Computed values

Crystal	Space group	Case	Theory	Remark	Total spin moment ms of the cell [μB]	Highest spin moment of any atom [μB]
InGa5N6	No. 146	neutral nitrogen-site vacancy (site 3 of 4), 24-atom host supercell	DFT-PBEsol	doubtful: the moment doesn't fit the electron count, so bands are partly filled on this k-mesh	0.506	0.056